First-principles data

Calculations on a slab model of the (10-10) surface of MgSc2SnO6 (ca. 9 Å thick, in the ordered crystal's own setting, outermost Sc sites occupied by In) with SOGGA yield a conduction band minimum below the vacuum level of 4.82 eV.
With r2SCAN, we obtain for the (11-20) surface of Hg2Zn3Se3Te2 in R3m (4.2 Å film) a conduction band minimum below the vacuum level of 3.62 eV.
Calculations on a sheet of TiSn3S3Se5 in Pm (2 layers) with rVV10 (remark: doubtful) yield a conduction band minimum below the vacuum level of 6.06 eV.
With rev-vdW-DF2, we obtain for a (100)-oriented In2Ga3As2Sb3 surface in No. 44 (4.3 Å thin film) a conduction band minimum below the vacuum level of 4.10 eV.